Simulation summary

r2SCAN on r2SCAN+rVV10 geometries predicts that a free-standing β-Ga2O3 (001) slab (C2/m phase) with 6 cation layers (Miller indices referred to a 12.2 × 3.0 × 5.8 Å cell, 2×1 surface cell, 2 H2O adsorbed per 37 Å² cell on each surface) (remark: not checked against measurements; sensitive to the arrangement of H) has an absolute vacuum-level difference between the two surfaces of 0.00 eV. r2SCAN+rVV10 predicts that one Ti atom on a suspended graphene membrane with a four-atom pore made by removing one C and the three atoms bonded to it (where the atom settles on the sheet) (remark: this method missed its lab check) has an out-of-plane distance from the centre plane of the sheet of 0.01 Å. PBE0-D3(BJ)/SMD//B3LYP-D4 with 12 explicit outer waters gives the aqueous complexation reaction [TiO(H2O)5]2+ + C4H6O6 = [TiO(C4H6O6)(H2O)4]2+ + H2O (ligand, in any protonation state: L-tartrate) (remark: not checked against measurements, and ωB97M-V/SMD's mean absolute error on binding constants is 1.8 log units) a log K at 25 °C of 0.8. scalar-relativistic ωB97M-V predicts that the V + Nb system (two neutral atoms in free space) (head-on impact, CM-frame energies, lowest electronic state obtained) (remark: not checked against measurements) has a turning-point distance for a collision energy of 1 eV of 1.577 Å, a turning-point distance for a collision energy of 3 eV of 1.510 Å, a turning-point distance for a collision energy of 10 eV of 1.378 Å, a turning-point distance for a collision energy of 30 eV of 1.215 Å, a turning-point distance for a collision energy of 100 eV of 0.999 Å and a turning-point distance for a collision energy of 300 eV of 0.799 Å.